{"compound": "gas-phase dissociative ionization e⁻ + Pt(CO)2(CNMe) → Pt(CO)2⁺ + CNMe + 2 e⁻", "system": "CNMe: methyl isocyanide", "method": "PBE0-D3(BJ)//ωB97X-D3(BJ)", "remark": "not checked against measurements", "thermochemical threshold energy at 0 K [eV]": 10.33}